1. Rb2MgCl2I2(1 0 0) surface in I4/mmm, tetragonal, thickness t = 12.7 Å: DFT (PBEsol) specific surface energy 0.20 J/m2
2. C40 TaSi2(11-20) surface in P6_422, hexagonal, thickness t = 3.2 Å: r2SCAN meta-GGA nearest-neighbor distance averaged over all atoms 2.451 Å, z_max − z_min of the slab's atomic positions 2.604 Å, shortest nearest-neighbor distance 2.317 Å
3. rock-salt AmP(0 0 1) surface, thickness t = 11.3 Å: SCAN+rVV10 (remark: doubtful: it includes the strain energy of another functional's geometry) specific surface energy 1.04 J/m2
4. Mg2VO4 in Fd-3m, Ni substituting for V, 1 in 4: DFT-LDA (remark: doubtful: it includes the strain energy of another functional's geometry) substitution energy E_sub 4.98 eV
5. Ga5Al2N5P2 in P1, triclinic, neutral gallium antisite on the aluminum site (Ga(Al)) (3-fold site), 28-atom supercell, elemental reference states: MS-PBEl (remark: doubtful: it includes the strain energy of another functional's geometry) formation energy 1.56 eV
6. InGaAl3P5(11-20) surface in R3m, rhombohedral, thickness t = 5.9 Å: DFT (PBEsol) ionization energy 5.56 eV
7. Ni3Cu7(0 1 0) surface in C2/m, monoclinic, thickness t = 5.3 Å: EAM (force field) specific surface energy 2.40 J/m2
8. Zr6RhBi2 in P-62m, hexagonal, germanium incorporated on the bismuth sublattice (Ge(Bi)), 1 out of 6: r2SCAN meta-GGA a-axis lattice constant 7.924 Å, c lattice constant 3.670 Å, average distance from the dopant site to its 9 nearest neighbors 2.937 Å, change in cell volume per atom -1.724 %
9. Hf5Fe4Al(1 0 1) surface in P4/mmm, tetragonal, thickness t = 12.2 Å: DFT (PBEsol) work function φ 4.14 eV
10. CoSeBr in Pmmn, orthorhombic: PBEsol+DMFT calculated bandgap 0.00 eV
11. MgRhZn in I4/mmm, tetragonal: PET-OMat-S (machine-learned potential) lowest zone-center optical phonon frequency (negative if imaginary) 103.8 cm⁻¹
12. Nb3Mo in Fmmm, orthorhombic: DFT-LDA calculated bandgap 0.00 eV
13. Ti2Si in P-62m, hexagonal: DFT-LDA (remark: doubtful: it includes the strain energy of another functional's geometry) formation energy per atom -0.72 eV per atom
14. Cr4Ru in I4/m, tetragonal: DFT (PBEsol) (remark: without LO-TO splitting) highest Γ-point phonon frequency 309 cm⁻¹
15. GaBAsSb in Pmm2, orthorhombic: optB88-vdW DOS near EF (about ±0.4 eV) 0.076 states/eV per atom
16. MnRuBi3P in Pm, monoclinic: MACE-MPA-0 (machine-learned potential) (remark: not the ground state) bulk modulus K 57 GPa